crystal & space group & method & real permittivity ε′ at 633 nm & dielectric loss factor ε″ at 633 nm wavelength \\
\hline
Sr$_2$Rh$_4$AgSb$_3$ & P$\bar{4}$m2, tetragonal & r2SCAN meta-GGA & -1.2 & 14 \\